BKS (force field) predicts that fluorite-type SiO2 (space group Fm-3m) (at 8 GPa) has an enthalpy relative to the Pa-3 structure of 374.8 meV/atom.